| crystal | case | method | remark | integrated absorption intensity A gained per cell, as for one IR line of equal height [km/mol] |
|---|---|---|---|---|
| (101)-oriented alpha-cristobalite SiO<sub>2</sub> with 4.9 Q3 Si-OH surface sites per nm² | gain peak (mostly the O-H stretch of OH bonded to Si) in the infrared difference spectrum (after less before, reacting groups only, field normal to the surface, 20 cm-1 line width) of the step O-SiH2I* + H2O → O-SiH2(OH)* + HI (earlier: SiH2I2 binds at O-H and loses I as HI), 1.6 nm² supercell | r²SCAN+rVV10 | not checked against measurements; the product may have lower forms | 7.0 |